DFT results

Q: What does HSE06 + one-dimensional multiphonon theory give for Cr on B's site in BN in F-43m (net spin 2 μB at charge +1 and 3 μB at charge 0) (remark: the carrier changes its orbital on the way; from an extrapolated curve; other routes probably dominate; such values missed their lab check badly, and real capture can be far faster)?
A: The direct multiphonon-emission cross section for conduction-band electron capture at 300 K, q = +1 is 4.3e-23 cm², the direct multiphonon-emission cross section for conduction-band electron capture at 150 K, q = +1 is 4e-23 cm², the direct multiphonon-emission cross section for conduction-band electron capture at 450 K, q = +1 is 1e-22 cm², the direct multiphonon electron capture coefficient at 300 K for the defect in charge state +1 is 7.8e-16 cm³/s and the local Arrhenius activation energy of the electron-capture cross-section σn at about 300 K, trap charge +1 before capture is 0.03 eV.

Q: What does HISS + one-dimensional multiphonon theory with HSE06 coupling give for the Ge–H complex (Ge_Si–H_i) in β-silicon nitride (spin magnetic moments of 1 and 0 μB in charge states 0 and -1, respectively) (remark: it has rearranged away from the named sites; one charge is never the lowest (negative U); other routes probably dominate; such values missed their lab check badly, and real capture can be far faster)?
A: The σp(T = 300 K) for direct multiphonon capture of a hole at a defect of charge -1 is 2.2e-20 cm².

Q: What does DD-r²SCAN + one-dimensional multiphonon theory with HSE06 coupling give for H in an interstitial position (H_i) in beta-silicon carbide (net magnetization 1 μB (q = 0), 0 μB (q = -1), metastable geometry for q = 0) (remark: one charge is never the lowest (negative U); such values missed their lab check badly, and real capture can be far faster)?
A: The direct multiphonon-emission cross section for conduction-band electron capture at 300 K, q = 0 is 4.5e-17 cm².

Task: estimate the DD-r²SCAN + one-dimensional multiphonon theory with HSE06 coupling result for a Si antisite on the Hf site (Si_Hf) in hafnon (hafnium silicate) (spin magnetic moments of 2 and 1 μB in charge states +2 and +1, respectively) (remark: the same atoms are lower as another defect; a real capture probably passes through an excited state; the carrier moves to other atoms on the way, and a lower barrier may exist; such values missed their lab check badly, and real capture can be far faster).
Answer: σp(T = 300 K) for direct multiphonon capture of a hole at a defect of charge +1 4.5e-20 cm²

Task: estimate the r²SCAN + one-dimensional multiphonon theory with HSE06 coupling result for a substitutional F impurity at the O site (F_O) in quartz-type germania (spin magnetic moments of 0 and 1 μB in charge states +1 and 0, respectively) (remark: one charge is never the lowest (negative U); one vibration describes it poorly; from an extrapolated curve; other routes probably dominate; such values missed their lab check badly, and real capture can be far faster).
Answer: direct multiphonon-emission cross section for conduction-band electron capture at 300 K, q = +1 3.9e-16 cm²

Task: estimate the DD-r²SCAN + one-dimensional multiphonon theory with HSE06 coupling result for Zr on Si's site next to interstitial O in α-quartz SiO2 in P3221 (net spin 1 μB at charge +1 and 0 μB at charge 0) (remark: it has rearranged away from the named sites; one vibration describes it poorly; such values missed their lab check badly, and real capture can be far faster).
Answer: σp(T = 300 K) for direct multiphonon capture of a hole at a defect of charge 0 9.1e-18 cm²

Q: What does HISS + one-dimensional multiphonon theory with HSE06 coupling give for a substitutional Mn impurity at the Al site (Mn_Al) in rhombohedral LAO (spin magnetic moments of 4 and 5 μB in charge states 0 and -1, respectively) (remark: depends on where the coupling is taken; such values missed their lab check badly, and real capture can be far faster)?
A: The direct multiphonon-emission cross section for conduction-band electron capture at 300 K, q = 0 is 8.3e-17 cm².

Q: What does r²SCAN + one-dimensional multiphonon theory with HSE06 coupling give for the In–Se complex (In_Si–Se_Si) in silicon (Si) (spin magnetic moments of 0 and 1 μB in charge states +1 and 0, respectively) (remark: from an extrapolated curve; other routes probably dominate; such values missed their lab check badly, and real capture can be far faster)?
A: The direct multiphonon-emission cross section for conduction-band electron capture at 300 K, q = +1 is 7.8e-15 cm².

Task: estimate the r²SCAN + one-dimensional multiphonon theory with HSE06 coupling result for a substitutional Mo impurity at the Al site (Mo_Al) in aluminum nitride (AlN) (spin magnetic moments of 1 and 2 μB in charge states +2 and +1, respectively) (remark: from an extrapolated curve; other routes probably dominate; such values missed their lab check badly, and real capture can be far faster).
Answer: σp(T = 300 K) for direct multiphonon capture of a hole at a defect of charge +1 8.1e-22 cm²

Q: What does r²SCAN + one-dimensional multiphonon theory with HSE06 coupling give for Te on O's site in bixbyite In2O3 in Ia-3 (net spin 1 μB at charge +5 and 0 μB at charge +4) (remark: one charge is never the lowest (negative U); it has rearranged away from the named sites; an unsure charge correction; one charge would lose its carrier to a band; from an extrapolated curve; other routes probably dominate; depends on where the coupling is taken; such values missed their lab check badly, and real capture can be far faster)?
A: The direct multiphonon-emission cross section for conduction-band electron capture at 300 K, q = +5 is 1.9e-16 cm².

Q: What does DD-r²SCAN + one-dimensional multiphonon theory with HSE06 coupling give for the S–vacancy complex (S_O–V_Ga) in beta-gallium(III) oxide in C2/m (CN(Ga site) = 4 O at 1.84 Å on average, CN(O site) = 3 Ga at 1.87 Å on average, total moment 0 μ_B in the +1 charge state and 1 μ_B in the 0 charge state) (remark: one charge is never the lowest (negative U); the same atoms are lower as another defect; a lower electronic state was found; it has rearranged away from the named sites; from an extrapolated curve; other routes probably dominate; such values missed their lab check badly, and real capture can be far faster)?
A: The direct multiphonon-emission cross section for conduction-band electron capture at 300 K, q = +1 is 4.5e-21 cm².

Q: What does r²SCAN + one-dimensional multiphonon theory with HSE06 coupling give for the N–H complex (N_As–H_i) in gallium arsenide (GaAs) (net magnetization 1 μB (q = 0), 0 μB (q = -1), metastable geometry for q = -1) (remark: one charge would lose its carrier to a band; from an extrapolated curve; other routes probably dominate; such values missed their lab check badly, and real capture can be far faster)?
A: The σp(T = 300 K) for direct multiphonon capture of a hole at a defect of charge -1 is 5.3e-22 cm².

Q: What does HISS + one-dimensional multiphonon theory with HSE06 coupling give for the Ga–vacancy complex (Ga_Zn–V_O) in zinc oxide (ZnO) (net magnetization 0 μB (q = +3), 1 μB (q = +2), metastable geometry for q = +2) (remark: one charge is never the lowest (negative U); the pair isn't bound at some charges; from an extrapolated curve; near or past the s-wave limit, so it only shows fast capture; such values missed their lab check badly, and real capture can be far faster)?
A: The direct multiphonon-emission cross section for conduction-band electron capture at 300 K, q = +3 is 2.2e-11 cm².

Task: estimate the HISS + one-dimensional multiphonon theory with HSE06 coupling result for the Mg–vacancy complex (Mg_Hf–V_O) in m-hafnia (at the O site with 4 Hf neighbors (average distance 2.20 Å), spin moment 1 μB in the -1 charge state and 0 μB in the -2 charge state, with the -1 charge state in a metastable structure) (remark: depends on where the coupling is taken; such values missed their lab check badly, and real capture can be far faster).
Answer: direct multiphonon-emission cross section for conduction-band electron capture at 300 K, q = -1 1.8e-18 cm²

Q: What does HSE06 + one-dimensional multiphonon theory give for a substitutional Mn impurity at the Ti site (Mn_Ti) in rutile titanium dioxide in P42/mnm (spin magnetic moments of 4 and 5 μB in charge states -1 and -2, respectively) (remark: the carrier changes its orbital on the way; depends on the cell's size; from an extrapolated curve; such values missed their lab check badly, and real capture can be far faster)?
A: The direct multiphonon-emission cross section for conduction-band electron capture at 300 K, q = -1 is 1.4e-15 cm², the direct multiphonon-emission cross section for conduction-band electron capture at 150 K, q = -1 is 2e-15 cm², the direct multiphonon-emission cross section for conduction-band electron capture at 450 K, q = -1 is 1.1e-15 cm², the direct multiphonon electron capture coefficient at 300 K for the defect in charge state -1 is 1.7e-08 cm³/s and the local Arrhenius activation energy of the electron-capture cross-section σn at about 300 K, trap charge -1 before capture is -0.02 eV.

Q: What does DD-r²SCAN + one-dimensional multiphonon theory with HSE06 coupling give for the Al–O complex (Al_Zn–O_i) in IGZO (InGaZnO4) in P2/m (ordered cations, spin moment of 1 μB in the 0 charge state and 0 μB in the -1 charge state) (remark: one charge is never the lowest (negative U); depends on where the coupling is taken; such values missed their lab check badly, and real capture can be far faster)?
A: The direct multiphonon-emission cross section for conduction-band electron capture at 300 K, q = 0 is 3.4e-16 cm².

Q: What does HSE06 + one-dimensional multiphonon theory give for a substitutional Tc impurity at the Zr site (Tc_Zr) in baddeleyite (zirconium dioxide) (spin magnetic moments of 3 and 2 μB in charge states 0 and -1, respectively) (remark: such values missed their lab check badly, and real capture can be far faster)?
A: The direct multiphonon-emission cross section for conduction-band electron capture at 300 K, q = 0 is 5.7e-16 cm², the direct multiphonon-emission cross section for conduction-band electron capture at 150 K, q = 0 is 6.3e-16 cm², the direct multiphonon-emission cross section for conduction-band electron capture at 450 K, q = 0 is 6.4e-16 cm², the direct multiphonon electron capture coefficient at 300 K for the defect in charge state 0 is 3.8e-09 cm³/s and the local Arrhenius activation energy of the electron-capture cross-section σn at about 300 K, trap charge 0 before capture is 0.00 eV.

Q: What does r²SCAN + one-dimensional multiphonon theory with HSE06 coupling give for interstitial Ag in α-Al2O3 in R-3c (net spin 1 μB at charge 0 and 0 μB at charge -1, in a metastable form at charge 0) (remark: one charge is never the lowest (negative U); one vibration describes it poorly; near or past the s-wave limit, so it only shows fast capture; such values missed their lab check badly, and real capture can be far faster)?
A: The direct multiphonon-emission cross section for conduction-band electron capture at 300 K, q = 0 is 3.5e-13 cm².

Task: estimate the DD-r²SCAN + one-dimensional multiphonon theory with HSE06 coupling result for Ge on Ga's site next to a vacancy of N in wurtzite GaN in P63mc (net spin 0 μB at charge +2 and 1 μB at charge +1, in a metastable form at charge +1) (remark: the pair isn't bound at some charges; from an extrapolated curve; such values missed their lab check badly, and real capture can be far faster).
Answer: direct multiphonon-emission cross section for conduction-band electron capture at 300 K, q = +2 4e-14 cm²

Task: estimate the DD-r²SCAN + one-dimensional multiphonon theory with HSE06 coupling result for a substitutional Fe impurity at the Si site (Fe_Si) in sinoite (disilicon dinitride oxide) (spin magnetic moments of 3 and 4 μB in charge states +1 and 0, respectively) (remark: the spin is unsure; from an extrapolated curve; near or past the s-wave limit, so it only shows fast capture; such values missed their lab check badly, and real capture can be far faster).
Answer: σp(T = 300 K) for direct multiphonon capture of a hole at a defect of charge 0 3.2e-14 cm²

Task: estimate the HSE06 + one-dimensional multiphonon theory result for a vacancy of Sn in rutile SnO2 in P42/mnm (net spin 1 μB at charge -1 and 2 μB at charge -2, in a metastable form at charge -1) (remark: may be a broken-symmetry spin state; one charge is never the lowest (negative U); the carrier changes its orbital on the way; from an extrapolated curve; other routes probably dominate; such values missed their lab check badly, and real capture can be far faster).
Answer: σp(T = 300 K) for direct multiphonon capture of a hole at a defect of charge -2 4.1e-16 cm², σp(T = 150 K) for direct multiphonon capture of a hole at a defect of charge -2 4.6e-16 cm², σp(T = 450 K) for direct multiphonon capture of a hole at a defect of charge -2 4.7e-16 cm², hole capture coefficient Cp at 300 K by direct multiphonon capture, initial charge state -2 4.1e-09 cm³/s and Ea(σp) near 300 K, q = -2 before capture 0.01 eV

Task: estimate the HSE06 + one-dimensional multiphonon theory result for the As–P complex (As_Ge–P_Ge) in germanium (Ge) (net magnetization 1 μB (q = +1), 0 μB (q = 0), metastable geometry for q = 0) (remark: the pair isn't bound at some charges; from an extrapolated curve; other routes probably dominate; such values missed their lab check badly, and real capture can be far faster).
Answer: direct multiphonon-emission cross section for conduction-band electron capture at 300 K, q = +1 7e-15 cm², direct multiphonon-emission cross section for conduction-band electron capture at 150 K, q = +1 1.1e-15 cm², direct multiphonon-emission cross section for conduction-band electron capture at 450 K, q = +1 1.5e-14 cm², direct multiphonon electron capture coefficient at 300 K for the defect in charge state +1 1.8e-07 cm³/s and local Arrhenius activation energy of the electron-capture cross-section σn at about 300 K, trap charge +1 before capture 0.06 eV

Task: estimate the HISS + one-dimensional multiphonon theory with HSE06 coupling result for the N–H complex (N_C–H_i) in diamond (carbon) (spin magnetic moments of 1 and 0 μB in charge states +1 and 0, respectively) (remark: such values missed their lab check badly, and real capture can be far faster).
Answer: σp(T = 300 K) for direct multiphonon capture of a hole at a defect of charge 0 1.3e-16 cm²

Task: estimate the r²SCAN + one-dimensional multiphonon theory with HSE06 coupling result for a P antisite on the Ga site (P_Ga) in gallium phosphide (GaP) (spin magnetic moments of 0 and 1 μB in charge states +2 and +1, respectively) (remark: such values missed their lab check badly, and real capture can be far faster).
Answer: σp(T = 300 K) for direct multiphonon capture of a hole at a defect of charge +1 2.4e-17 cm²